First-principles data

- amorphous SiO2 with 4.1 OH per nm², reaction O-[C8H11O2Si]* + HfCp(NMe2)3 → O-Hf(C5H5)(NMe2)2* + [C8H11O2Si]NMe2 (HfCp(NMe2)3 = (cyclopentadienyl)tris(dimethylamido)hafnium) at a full inhibitor layer of trimethoxy(phenyl)silane (bound by SiPh(OMe)3 + H* → SiC8H11O2* + CH4O; 2.1 per nm²), less one molecule per cell,, 1.45 nm² cell, gas at 10 Pa: transition-state theory on optB88-vdW//r²SCAN+rVV10 (remark: not checked against measurements; an unconfirmed saddle; one patch of a glass that a learned potential made; the reference layer relaxed to a lower form; the slab has a lower form; with estimated vibrations) base-10 logarithm of the unimolecular rate constant from the adsorbed state in s⁻¹ at 250 °C -6.1